Relaxed structures from a DFT study of an In vacancy near the interface of HfO2 on In-terminated InAs(001)

They can include metastable forms and reference structures, such as a clean host or a free molecule. Learned potentials proposed many of the starting structures, and made any amorphous part.

A periodic cell (As40H2Hf42In47O95, charge -1), relaxed in r2SCAN:
226
Lattice="12.2171 0 0 0 12.2171 0 -0.5656 0.4822 28.2393" pbc="T T T"
O 0.517 0.681 0.069
In 11.965 2.693 0.29
In 5.969 3.31 0.373
In 8.863 7.103 0.351
In 9.208 11.855 0.417
In 3.186 5.851 0.476
As 4.465 1.485 1.569
As 1.237 4.542 1.678
As 7.529 5.087 1.716
As 10.171 1.635 1.825
As 4.394 7.837 1.774
As 7.282 10.737 1.782
As 10.872 8.143 1.981
As 0.439 9.997 1.984
In 2.982 3.038 3.085
In 11.816 0.1 3.215
In 5.874 0.193 3.285
In 8.787 3.325 3.312
In 12.093 6.136 3.305
In 5.898 6.375 3.369
In 2.673 9.115 3.36
In 8.916 9.36 3.393
As 1.325 1.577 4.653
As 4.295 10.785 4.746
As 4.332 4.704 4.752
As 10.457 4.704 4.822
As 7.382 1.689 4.877
As 7.451 7.8 4.926
As 10.414 10.875 4.949
As 1.293 7.607 4.989
In 12.041 3.114 6.252
In 5.824 3.214 6.342
In 2.795 12.309 6.283
In 8.898 0.193 6.441
In 2.884 6.128 6.439
In 8.957 6.223 6.398
In 5.839 9.335 6.351
In 11.97 9.267 6.372
As 4.275 1.667 7.853
As 10.524 1.671 7.89
As 1.255 4.665 7.917
As 7.367 4.73 7.893
As 4.37 7.76 7.904
As 10.464 7.75 7.928
As 1.335 10.775 7.875
As 7.393 10.814 7.937
In 8.978 3.236 9.346
In 2.798 3.184 9.448
In 12.008 12.282 9.384
In 5.814 12.368 9.372
In 5.881 6.273 9.46
In 12.002 6.266 9.476
In 2.853 9.268 9.451
In 8.94 9.25 9.473
As 7.421 1.695 10.792
As 1.248 1.634 10.923
As 4.278 4.802 10.98
As 10.396 4.782 10.968
As 1.31 7.805 11.047
As 7.388 7.764 11.049
As 10.602 10.689 10.965
As 4.397 10.791 10.963
In 8.902 12.24 12.191
In 5.97 3.297 12.307
In 11.906 3.178 12.394
In 2.817 12.334 12.387
In 2.785 6.311 12.644
In 8.907 6.266 12.615
In 5.947 9.357 12.617
In -0.048 9.347 12.759
As 4.488 1.664 13.676
As 10.197 1.671 13.731
As 1.234 4.571 14.023
As 7.735 10.77 13.969
As 7.325 4.678 14.127
As 10.565 7.646 14.177
As 4.278 7.953 14.175
As 1.489 11.056 14.243
In 6.018 12.358 15.117
In 11.802 0.442 15.328
In 3.094 3.166 15.251
In 8.524 2.723 15.512
In 11.523 5.538 15.522
In 5.597 6.108 15.491
In 9.461 9.369 15.824
In 3.23 9.738 15.952
O 10.066 4.142 16.134
O 3.909 4.926 16.055
O 11.076 10.802 16.051
O 5.144 10.83 16.223
O 6.694 1.709 16.44
O 2.722 1.712 16.622
O -0.14 2.023 16.786
H 8.142 9.34 16.934
O 9.437 1.705 17.193
O 1.567 9.276 17.315
O 10.872 8.378 17.545
O 5.62 6.358 17.641
O 11.789 5.384 17.687
O 8.43 6.561 17.655
Hf 10.711 3.241 17.842
O 4.128 9.08 17.811
Hf -0.251 10.15 17.758
Hf 1.452 1.716 18.04
Hf 3.861 5.322 18.066
Hf 5.681 10.393 18.184
Hf 5.847 1.842 18.28
O 4.702 3.389 18.285
O 0.777 11.966 18.296
O 2.28 3.944 18.542
Hf 10.237 6.734 18.504
O 7.534 11.416 18.527
O 4.906 12.318 18.488
O 10.121 10.905 18.615
O 2.288 6.566 18.69
Hf 9.085 0.51 18.815
Hf 7.075 6.822 19.007
O 6.894 8.904 19.032
Hf 2.58 8.701 19.094
O 0.112 3.114 19.216
O 9.754 4.62 19.151
O 7.563 2.05 19.27
Hf 0.767 5.183 19.454
O 2.604 1.336 19.687
O 10.034 2.147 19.65
O 0.462 9.626 19.684
Hf 8.638 9.979 19.743
O 2.888 10.626 19.752
O 9.031 7.803 19.853
O 4.371 5.148 20.033
O 11.761 6.894 19.964
O 7.24 5.087 20.07
Hf 3.482 3.252 20.229
O 4.338 7.936 20.157
O 5.325 10.494 20.234
Hf 8.476 3.525 20.335
O 5.059 1.931 20.413
Hf 1.212 11.515 20.439
Hf 4.228 12.164 20.464
O 11.734 12.555 20.597
O 9.01 11.868 20.74
O 2.15 4.923 20.981
Hf 11.529 2.405 21.135
O 1.845 7.875 21.118
Hf -0.057 8.431 21.291
O 10.231 9.553 21.252
O -0.286 4.582 21.408
Hf 3.48 6.536 21.41
O 6.89 7.31 21.447
Hf 5.639 8.928 21.466
O 7.682 9.785 21.688
O 2.642 12.204 21.833
O 1.208 2.547 21.869
O 5.785 12.38 21.906
O 6.973 3.308 22.028
O 9.73 3.282 21.993
O 8.892 5.866 22.042
Hf 8.888 7.969 22.015
Hf 10.555 11.541 22.122
O 0.399 10.471 22.162
O 3.726 2.939 22.273
Hf 6.921 5.322 22.346
O 5.011 5.608 22.503
Hf 5.5 1.993 22.6
O 11.138 1.204 22.72
O 10.865 7.448 22.654
O 4.272 8.065 22.732
Hf 10.564 5.112 22.849
Hf 1.426 4.489 22.888
O 5.594 10.122 23.199
Hf 7.14 11.456 23.193
Hf 2.313 1.479 23.268
O 2.75 5.893 23.301
O 9.01 12.295 23.392
O 0.108 5.645 23.873
O 8.583 8.065 23.953
O 4.072 1.053 24.133
O 6.677 1.104 24.085
Hf 9.831 1.946 24.064
O 10.851 10.664 24.094
O 11.081 3.53 24.174
O 0.972 0.463 24.296
O 1.907 3.221 24.349
Hf 0.733 10.651 24.348
O 6.857 5.375 24.355
Hf 4.555 6.146 24.421
Hf 4.292 9.289 24.53
O 9.837 5.77 24.706
O 0.378 8.619 24.654
O 2.762 10.608 24.678
Hf 10.599 7.86 24.831
O 8.357 3.052 24.906
O 7.72 10.57 24.97
O 3.2 7.68 25.113
O 5.759 7.82 25.061
O 4.156 4.517 25.402
O 10.649 0.941 25.564
Hf 7.481 8.616 25.698
Hf 11.606 4.837 25.762
Hf 9.584 11.221 25.76
Hf 8.257 4.887 25.919
Hf 6.91 1.864 25.961
Hf 1.406 7.39 25.998
O 9.625 9.103 26.027
O 5.04 10.411 26.073
Hf 3.803 12.24 26.057
O 1.419 5.356 26.236
Hf 2.572 3.672 26.313
O 11.566 6.854 26.264
O 0.419 11.185 26.318
Hf 0.34 1.067 26.423
O 2.413 1.512 26.453
O 8.172 0.578 26.603
O 0.311 3.18 26.634
O 8.118 6.783 26.635
O 5.255 1.125 26.745
O 6.87 3.674 26.996
O 10.025 4.349 26.978
H 3.255 6.801 27.157
O 1.409 8.437 27.599
O 6.987 8.962 27.659
O 9.929 11.138 27.668
O 3.201 11.178 27.757
O 3.43 4.328 28.028
In 1.276 10.428 28.064
In 5.103 9.989 28.203

A periodic cell (As40H2Hf42In47O95, charge -1), relaxed in r2SCAN:
226
Lattice="12.2171 0 0 0 12.2171 0 -0.5656 0.4822 28.2393" pbc="T T T"
In 11.926 2.672 0.225
In 5.948 3.26 0.296
In 8.808 7.053 0.4
In 9.384 11.823 0.406
In 2.747 6.448 0.714
As 4.457 1.462 1.564
As 1.187 4.574 1.699
As 7.476 5.043 1.713
As 4.475 8.009 1.841
As 7.424 10.773 1.819
As 10.213 1.634 1.864
As 10.779 8.08 2.178
As 0.359 9.938 2.233
In 2.999 3.074 3.038
In 5.903 0.206 3.27
In 8.768 3.319 3.322
In 11.754 0.095 3.367
In 12.067 6.076 3.421
In 5.839 6.331 3.363
In 2.752 9.175 3.436
In 8.859 9.353 3.529
As 1.323 1.616 4.664
As 4.29 4.7 4.782
As 4.32 10.857 4.809
As 7.37 1.696 4.902
As 10.407 4.672 4.897
As 1.301 7.638 5.007
As 7.361 7.763 4.968
As 10.355 10.871 5.073
In 2.78 0.147 6.318
In 12.026 3.098 6.295
In 5.807 3.222 6.357
In 8.912 6.227 6.436
In 5.802 9.334 6.402
In 11.972 9.268 6.426
In 8.844 0.215 6.519
In 2.858 6.14 6.471
As 4.266 1.693 7.892
As 10.507 1.672 7.937
As 1.231 4.671 7.942
As 7.338 4.728 7.928
As 10.443 7.748 7.95
As 4.34 7.759 7.946
As 1.337 10.795 7.899
As 7.355 10.811 7.986
In 8.961 3.244 9.376
In 11.995 12.278 9.412
In 5.783 12.373 9.409
In 2.781 3.202 9.476
In 5.86 6.274 9.49
In 11.979 6.267 9.5
In 2.832 9.276 9.481
In 8.927 9.252 9.497
As 7.407 1.694 10.809
As 1.234 1.639 10.938
As 4.262 4.807 11.008
As 10.379 4.786 10.992
As 10.591 10.684 10.986
As 4.377 10.792 10.993
As 1.288 7.808 11.063
As 7.374 7.765 11.067
In 8.889 12.238 12.2
In 5.961 3.3 12.32
In 11.892 3.177 12.406
In 2.798 12.34 12.404
In 8.891 6.269 12.631
In 5.937 9.359 12.631
In 2.766 6.318 12.657
In -0.061 9.348 12.778
As 4.482 1.662 13.678
As 10.182 1.669 13.734
As 1.223 4.571 14.027
As 7.726 10.768 13.979
As 7.315 4.68 14.137
As 10.55 7.645 14.185
As 4.268 7.953 14.179
As 1.478 11.056 14.253
In 6.008 12.357 15.122
In 3.093 3.171 15.242
In 11.788 0.437 15.325
In 8.51 2.719 15.513
In 11.51 5.535 15.514
In 5.587 6.11 15.493
In 9.447 9.369 15.825
In 3.227 9.733 15.949
O 11.061 10.796 16.042
O 10.054 4.138 16.129
O 3.903 4.926 16.052
O 5.138 10.825 16.221
O 6.69 1.706 16.442
O 2.725 1.709 16.605
O -0.148 2.02 16.771
H 8.138 9.343 16.945
O 9.429 1.698 17.191
O 1.568 9.262 17.301
O 10.866 8.378 17.541
O 5.617 6.349 17.64
O 8.427 6.556 17.643
O 11.783 5.382 17.673
Hf -0.248 10.145 17.742
Hf 10.702 3.237 17.834
O 4.135 9.063 17.803
Hf 1.45 1.713 18.016
Hf 3.864 5.305 18.068
Hf 5.68 10.381 18.18
Hf 5.842 1.837 18.283
O 4.695 3.377 18.275
O 0.787 11.957 18.253
O 2.274 3.932 18.537
Hf 10.233 6.728 18.491
O 7.534 11.413 18.526
O 4.911 12.307 18.485
O 10.122 10.91 18.611
O 2.292 6.557 18.673
Hf 9.083 0.51 18.815
Hf 7.073 6.817 18.998
O 6.904 8.898 19.009
O 9.752 4.617 19.146
Hf 2.583 8.69 19.081
O 0.109 3.107 19.189
O 7.558 2.048 19.275
Hf 0.767 5.181 19.433
O 10.032 2.146 19.648
O 2.581 1.29 19.669
O 0.472 9.633 19.659
Hf 8.64 9.972 19.723
O 2.906 10.612 19.736
O 9.031 7.795 19.843
O 11.767 6.891 19.944
O 4.362 5.125 20.038
O 7.236 5.086 20.06
Hf 3.456 3.236 20.241
O 4.35 7.924 20.159
O 5.339 10.479 20.235
Hf 8.47 3.523 20.336
O 5.033 1.921 20.411
Hf 1.247 11.54 20.398
Hf 4.247 12.152 20.462
O 11.742 12.543 20.548
O 9 11.865 20.749
O 2.138 4.951 20.97
Hf 11.556 2.401 21.105
O 1.855 7.883 21.092
O 10.241 9.55 21.222
Hf -0.047 8.435 21.255
O -0.286 4.561 21.377
Hf 3.483 6.532 21.407
O 6.896 7.311 21.448
Hf 5.634 8.918 21.477
O 7.692 9.773 21.673
O 1.256 2.546 21.811
O 2.669 12.196 21.826
O 5.831 12.386 21.875
O 6.99 3.316 22.027
O 9.739 3.261 21.991
O 8.898 5.858 22.017
Hf 8.892 7.963 21.997
O 0.435 10.47 22.126
Hf 10.59 11.531 22.074
O 3.741 2.998 22.259
Hf 6.924 5.321 22.348
O 5.018 5.634 22.505
Hf 5.5 1.984 22.615
O 10.873 7.45 22.622
O 11.173 1.19 22.677
Hf 10.569 5.1 22.816
O 4.256 8.08 22.752
Hf 1.434 4.494 22.872
Hf 7.169 11.449 23.131
O 5.612 10.133 23.191
Hf 2.36 1.496 23.262
O 2.737 5.924 23.298
O 9.064 12.255 23.413
O 0.097 5.658 23.823
O 8.611 8.052 23.948
O 4.148 1.13 24.038
Hf 9.854 1.958 23.996
O 10.892 10.639 24.019
O 6.754 1.094 24.066
O 11.129 3.517 24.136
O 0.997 0.442 24.252
O 1.886 3.212 24.317
Hf 0.803 10.641 24.289
O 6.904 5.36 24.352
Hf 4.534 6.17 24.416
Hf 4.326 9.301 24.556
O 9.852 5.744 24.68
O 0.408 8.615 24.654
O 2.803 10.624 24.729
Hf 10.627 7.828 24.778
O 8.416 3.048 24.905
O 7.78 10.54 24.91
O 5.802 7.807 25.039
O 3.231 7.688 25.234
O 4.168 4.535 25.362
O 10.675 0.941 25.488
Hf 9.623 11.215 25.585
Hf 11.639 4.821 25.72
Hf 7.501 8.607 25.693
Hf 8.274 4.887 25.902
Hf 7.009 1.829 25.955
Hf 1.387 7.404 26.05
O 9.721 9.128 25.979
O 5.165 10.383 26.024
O 1.429 5.375 26.14
O 11.562 6.831 26.234
O 0.384 11.171 26.239
Hf 3.86 12.213 26.186
Hf 0.382 1.076 26.346
Hf 2.595 3.69 26.307
O 2.435 1.493 26.396
O 8.249 0.494 26.629
O 0.35 3.182 26.635
O 8.16 6.792 26.641
O 5.31 1.228 26.693
O 6.932 3.654 26.983
O 10.068 4.328 26.962
H 2.915 6.766 27.367
O 10.105 11.077 27.584
O 1.044 8.484 27.687
O 7.048 8.979 27.663
O 3.603 11.375 27.899
O 3.461 4.23 27.959
In -0.163 10.226 27.964
O -0.173 1.102 28.195
In 5.241 10.113 28.225

A periodic cell (As40H2Hf42In47O95, charge -1), relaxed in r2SCAN:
226
Lattice="12.2171 0 0 0 12.2171 0 -0.5656 0.4822 28.2393" pbc="T T T"
In 0.346 9.749 0.044
In 11.87 2.771 0.242
In 8.715 6.928 0.405
In 9.364 11.924 0.463
In 2.663 6.6 0.896
As 3.344 0.794 1.481
As 7.253 5.017 1.596
As 1.088 4.637 1.7
As 10.689 8.083 1.662
As 7.316 10.896 1.765
As 10.244 1.678 1.936
As 4.452 8.126 1.929
As 1.599 11.205 2.021
In 2.67 2.914 3.046
In 5.457 0.139 3.081
In 8.608 3.272 3.235
In 11.802 6.227 3.207
In 8.905 9.341 3.242
In 5.733 6.338 3.345
In 11.94 0.225 3.421
In 2.812 9.437 3.53
As 4.158 4.631 4.646
As 7.092 1.655 4.688
As 10.259 4.733 4.771
As 1.176 7.747 4.771
As 7.376 7.816 4.82
As 10.367 10.861 4.846
As 1.194 1.775 4.954
As 4.367 10.911 5.032
In 8.75 0.198 6.247
In 5.712 3.243 6.282
In 2.718 6.198 6.258
In 11.91 9.296 6.334
In 2.727 0.209 6.417
In 11.826 3.273 6.372
In 8.835 6.275 6.362
In 5.884 9.301 6.426
As 10.327 1.663 7.836
As 4.27 7.73 7.831
As 4.249 1.753 7.928
As 7.267 4.748 7.852
As 1.175 4.792 7.911
As 10.395 7.776 7.891
As 1.248 10.795 7.881
As 7.396 10.855 7.943
In 8.862 3.251 9.33
In 11.892 12.321 9.337
In 5.786 0.174 9.378
In 2.719 3.276 9.442
In 5.781 6.277 9.428
In 2.802 9.272 9.409
In 11.927 6.338 9.489
In 8.923 9.282 9.471
As 7.371 1.707 10.828
As 1.175 1.664 10.872
As 10.335 4.789 10.941
As 4.354 10.79 10.934
As 4.228 4.826 11.009
As 7.336 7.768 11.004
As 10.573 10.709 10.978
As 1.273 7.836 11.053
In 8.871 12.252 12.202
In 5.919 3.308 12.329
In 2.764 12.355 12.335
In 11.859 3.196 12.377
In 8.861 6.278 12.591
In 5.918 9.36 12.589
In 2.738 6.335 12.652
In -0.061 9.377 12.766
As 4.443 1.652 13.673
As 10.194 1.663 13.742
As 1.212 4.568 14.02
As 7.707 10.76 13.966
As 7.319 4.672 14.134
As 10.549 7.64 14.161
As 4.269 7.951 14.175
As 1.502 11.063 14.239
In 5.995 12.354 15.111
In 11.818 0.433 15.324
In 3.077 3.17 15.258
In 8.537 2.715 15.523
In 11.516 5.538 15.526
In 5.591 6.101 15.485
In 9.475 9.376 15.804
In 3.255 9.721 15.961
O 3.914 4.915 16.081
O 11.102 10.788 16.063
O 10.083 4.126 16.157
O 5.156 10.817 16.239
O 6.712 1.692 16.438
O 2.782 1.719 16.654
O -0.099 1.999 16.795
H 8.195 9.343 16.956
O 9.471 1.683 17.2
O 1.611 9.253 17.324
O 5.663 6.343 17.643
O 10.922 8.354 17.563
O 11.832 5.358 17.702
O 8.485 6.537 17.657
Hf 10.752 3.216 17.848
O 4.172 9.046 17.83
Hf -0.212 10.126 17.759
Hf 1.493 1.676 18.054
Hf 3.909 5.314 18.09
Hf 5.718 10.366 18.19
Hf 5.886 1.821 18.285
O 4.763 3.386 18.317
O 0.841 11.933 18.293
Hf 10.288 6.712 18.516
O 7.574 11.395 18.54
O 4.949 12.291 18.501
O 2.336 3.938 18.581
O 10.165 10.883 18.626
O 2.334 6.553 18.708
Hf 9.128 0.488 18.818
Hf 7.127 6.802 18.999
O 6.946 8.878 19.016
Hf 2.626 8.677 19.108
O 0.168 3.078 19.217
O 9.801 4.594 19.169
O 7.606 2.032 19.269
Hf 0.819 5.159 19.467
O 2.635 1.311 19.715
O 10.08 2.119 19.66
O 0.52 9.608 19.691
Hf 8.679 9.952 19.74
O 2.946 10.603 19.764
O 9.068 7.772 19.866
O 11.809 6.872 19.977
O 4.426 5.148 20.068
O 7.294 5.075 20.081
Hf 3.552 3.236 20.241
O 4.377 7.919 20.206
O 5.379 10.457 20.248
Hf 8.521 3.496 20.344
O 5.106 1.894 20.417
Hf 1.277 11.497 20.453
Hf 4.288 12.136 20.477
O 11.791 12.522 20.57
O 9.053 11.841 20.752
O 2.204 4.925 21.023
Hf 11.604 2.377 21.128
O 1.893 7.851 21.146
O 10.276 9.523 21.242
Hf -0.003 8.414 21.29
O -0.223 4.545 21.384
Hf 3.53 6.519 21.46
O 6.928 7.297 21.477
Hf 5.672 8.909 21.507
O 7.728 9.757 21.697
O 1.26 2.519 21.942
O 2.71 12.176 21.857
O 5.875 12.35 21.893
O 9.798 3.248 21.999
O 7.033 3.292 22.028
Hf 8.935 7.947 22.027
O 8.942 5.846 22.064
Hf 10.615 11.499 22.1
O 0.454 10.446 22.181
O 3.793 2.946 22.262
Hf 6.952 5.305 22.329
Hf 5.554 1.951 22.612
O 5.051 5.601 22.574
O 11.211 1.154 22.689
O 10.927 7.442 22.663
Hf 10.641 5.093 22.818
O 4.287 8.054 22.798
Hf 1.516 4.455 22.917
O 5.638 10.115 23.217
Hf 7.208 11.424 23.178
Hf 2.401 1.438 23.311
O 2.818 5.879 23.392
O 9.098 12.241 23.409
O 0.176 5.624 23.839
Hf 9.905 1.937 23.996
O 8.662 8.062 23.977
O 4.2 1.086 24.063
O 6.793 1.072 24.08
O 11.191 3.504 24.146
O 10.881 10.565 24.067
O 1 0.427 24.299
O 6.933 5.353 24.346
O 2.132 3.232 24.379
Hf 0.776 10.627 24.397
Hf 4.596 6.204 24.49
Hf 4.323 9.31 24.575
O 9.934 5.764 24.68
O 0.469 8.595 24.733
Hf 10.669 7.869 24.822
O 2.794 10.619 24.764
O 8.46 3.031 24.86
O 5.826 7.81 25.032
O 7.821 10.547 24.967
O 3.267 7.692 25.33
O 10.693 0.916 25.504
Hf -0.512 4.833 25.725
Hf 7.527 8.609 25.723
Hf 9.67 11.199 25.694
O 4.309 4.765 25.844
Hf 8.357 4.897 25.823
Hf 7.054 1.825 25.951
O 5.184 10.404 26.006
O 9.72 9.115 26.06
O 1.482 5.374 26.221
Hf 1.421 7.417 26.174
Hf 3.916 12.213 26.176
O 11.608 6.835 26.264
O 0.278 11.117 26.345
Hf 0.351 1.002 26.413
O 2.405 1.418 26.403
Hf 2.508 3.586 26.408
O 8.288 0.503 26.647
O 0.414 3.167 26.608
O 8.141 6.752 26.613
O 5.337 1.267 26.675
O 7.01 3.691 26.889
O 10.118 4.319 26.934
H 2.909 6.69 27.583
O 6.97 8.892 27.657
O 10.113 11.134 27.708
In 5.283 4.447 27.827
O 1.042 8.52 27.804
O 3.626 11.372 27.884
O 3.446 3.658 28.147
O -0.267 1.232 28.214
In 5.246 10.087 28.236

A periodic cell (As40H2Hf42In47O95, net moment 1 μB), relaxed in r2SCAN:
226
Lattice="12.2171 0 0 0 12.2171 0 -0.5656 0.4822 28.2393" pbc="T T T"
In 6.001 9.671 0.037
In 11.796 2.765 0.247
In 9.86 12.165 0.283
In 8.676 6.84 0.444
In 5.968 2.792 0.459
In 2.841 6.662 0.81
As 3.349 0.034 1.036
As 1.149 4.785 1.612
As 10.685 8.053 1.612
As 7.65 11.085 1.56
As 7.319 4.911 1.675
As 1.419 10.926 1.846
As 4.578 8.216 1.874
As 10.295 1.824 2.098
In 6.025 0.661 2.652
In 11.944 6.391 3.223
In 9.018 9.48 3.169
In 12.067 0.291 3.339
In 5.954 6.474 3.293
In 8.774 3.545 3.425
In 2.529 3.688 3.49
In 2.975 9.552 3.497
As 4.624 11.242 4.676
As 7.323 1.799 4.772
As 4.402 4.92 4.819
As 1.345 7.877 4.782
As 7.524 7.976 4.796
As 10.511 10.951 4.814
As 1.387 1.799 4.872
As 10.499 4.911 4.869
In 3 0.26 6.335
In 8.926 0.282 6.279
In 12.045 9.409 6.327
In 5.967 9.562 6.253
In 5.872 3.305 6.36
In 12.022 3.343 6.379
In 2.842 6.418 6.393
In 8.97 6.439 6.38
As 10.498 1.758 7.837
As 4.45 7.965 7.811
As 1.417 10.925 7.82
As 4.356 1.837 7.947
As 1.315 4.885 7.932
As 7.406 4.882 7.851
As 10.529 7.909 7.907
As 7.498 10.954 7.915
In -0.174 0.181 9.331
In 8.985 3.345 9.315
In 5.899 0.248 9.386
In 5.89 6.408 9.407
In 2.905 9.394 9.413
In 2.823 3.355 9.473
In 12.015 6.412 9.496
In 9.002 9.376 9.469
As 7.474 1.803 10.807
As 1.274 1.742 10.893
As 10.423 4.866 10.946
As 4.332 4.932 10.986
As 1.371 7.917 11.031
As 7.431 7.854 11.013
As 10.671 10.795 10.955
As 4.448 10.883 10.954
In 8.957 12.33 12.179
In 5.99 3.379 12.316
In 11.918 3.25 12.385
In 2.831 12.412 12.362
In 8.921 6.33 12.6
In 2.8 6.392 12.647
In 5.969 9.401 12.6
In -0.008 9.415 12.751
As 4.511 1.716 13.668
As 10.236 1.729 13.749
As 7.749 10.846 13.936
As 1.255 4.627 14.022
As 7.352 4.731 14.145
As 10.602 7.682 14.162
As 4.315 7.99 14.186
As 1.531 11.103 14.235
In 6 12.37 15.128
In 11.823 0.437 15.317
In 3.085 3.173 15.254
In 8.521 2.738 15.516
In 11.526 5.548 15.53
In 5.589 6.114 15.512
In 9.426 9.437 15.722
In 3.236 9.736 15.959
O 11.086 10.797 16.047
O 10.081 4.136 16.149
O 3.916 4.914 16.086
O 5.154 10.825 16.241
O 6.685 1.708 16.458
O 2.734 1.708 16.627
O -0.133 1.99 16.803
H 8.187 9.302 16.912
O 9.427 1.687 17.191
O 1.577 9.244 17.311
O 10.898 8.332 17.572
O 11.798 5.341 17.707
O 5.614 6.335 17.667
O 8.432 6.504 17.661
Hf -0.258 10.099 17.743
Hf 10.719 3.208 17.841
O 4.132 9.041 17.826
Hf 1.465 1.668 18.047
Hf 3.868 5.286 18.099
Hf 5.677 10.354 18.198
Hf 5.845 1.805 18.296
O 4.708 3.358 18.334
O 0.802 11.919 18.299
Hf 10.241 6.695 18.5
O 7.53 11.384 18.529
O 4.906 12.279 18.519
O 2.288 3.907 18.576
O 10.114 10.86 18.612
O 2.29 6.526 18.719
Hf 9.087 0.474 18.802
Hf 7.084 6.785 19.01
O 6.91 8.867 19.001
Hf 2.579 8.656 19.095
O 0.119 3.063 19.225
O 9.751 4.573 19.167
O 7.561 2.011 19.284
Hf 0.769 5.135 19.471
O 2.608 1.295 19.708
O 10.032 2.1 19.652
O 0.472 9.574 19.678
Hf 8.63 9.938 19.732
O 2.9 10.575 19.767
O 9.012 7.741 19.862
O 11.752 6.832 19.977
O 7.222 5.048 20.091
O 4.362 5.116 20.079
O 4.321 7.899 20.217
Hf 3.486 3.21 20.256
Hf 8.468 3.492 20.334
O 5.335 10.436 20.267
Hf 1.217 11.458 20.436
O 5.061 1.885 20.452
Hf 4.228 12.112 20.483
O 11.733 12.487 20.571
O 9 11.814 20.736
O 2.143 4.865 21.026
Hf 11.533 2.343 21.116
O 1.828 7.817 21.142
O 10.212 9.487 21.235
Hf -0.064 8.377 21.278
O -0.291 4.505 21.421
Hf 3.453 6.487 21.458
O 6.864 7.273 21.487
Hf 5.593 8.878 21.53
O 7.657 9.735 21.721
O 1.196 2.472 21.903
O 2.637 12.148 21.853
O 5.772 12.323 21.931
O 9.714 3.204 22.006
Hf 8.873 7.909 22.009
O 6.96 3.264 22.055
O 8.877 5.798 22.051
Hf 10.558 11.458 22.086
O 0.394 10.405 22.168
O 3.712 2.873 22.314
Hf 6.891 5.28 22.361
Hf 5.5 1.946 22.618
O 4.986 5.573 22.56
O 10.863 7.381 22.649
O 11.116 1.12 22.677
Hf 10.551 5.032 22.844
O 4.211 8.03 22.817
Hf 1.428 4.411 22.928
Hf 7.112 11.365 23.18
Hf 2.282 1.401 23.289
O 5.54 10.082 23.271
O 2.724 5.843 23.36
O 9.001 12.164 23.413
O 0.085 5.569 23.882
Hf 9.787 1.888 23.963
O 8.594 7.963 23.959
O 10.832 10.537 24.034
O 6.681 1.027 24.102
O 4.058 1.003 24.175
O 11.089 3.429 24.173
O 0.912 12.594 24.314
O 1.892 3.127 24.392
O 6.84 5.315 24.384
Hf 0.715 10.553 24.392
Hf 4.518 6.105 24.485
Hf 4.255 9.231 24.622
O 9.836 5.666 24.707
O 0.389 8.524 24.726
O 2.734 10.569 24.719
Hf 10.612 7.729 24.798
O 8.352 2.987 24.874
O 7.689 10.457 24.982
O 5.75 7.795 25.106
O 3.186 7.618 25.293
O 10.624 0.829 25.413
O 4.104 4.54 25.53
Hf 9.561 11.114 25.599
Hf 11.631 4.729 25.747
Hf 7.524 8.47 25.726
Hf 8.22 4.796 25.912
Hf 7.002 1.776 25.976
O 9.689 9.024 25.985
Hf 3.839 12.263 26.037
Hf 1.358 7.31 26.129
O 4.899 10.429 26.207
Hf 0.231 0.957 26.348
O 1.407 5.283 26.265
O 11.544 6.739 26.278
O 0.285 11.074 26.349
Hf 2.552 3.577 26.405
O 2.31 1.347 26.466
O 8.303 0.499 26.603
O 8.123 6.675 26.649
O 5.26 1.206 26.733
O 0.326 3.086 26.724
O 6.955 3.547 27.028
O 10.031 4.264 26.97
H 2.947 6.643 27.491
O 10.032 10.964 27.576
O 1.052 8.444 27.74
O 7.007 8.845 27.656
O 11.421 1.111 28.053
O 3.468 3.602 28.122
In -0.386 9.982 28.14
O 3.494 11.63 28.095
